r²SCAN+rVV10 predicts that kagome metal KV₃Sb₅ has a formation enthalpy of -0.30 eV per atom.
r²SCAN+rVV10 predicts that CsTaCl6 [R-3] has a formation enthalpy of -1.92 eV per atom. In the lab, CsTaCl6 (phase not stated) shows a formation enthalpy of -1410 kJ/mol (single crystal, 298 K).